First-principles data

Crystal, Space group, Theory, Remark, Energy of mixing from InGaAsSb and InGaPSb in the Pm structure [meV/atom]
Ga₃In₃As₂PSb₃, #6, PBE, doubtful: it includes the strain energy of another functional's geometry, 7.807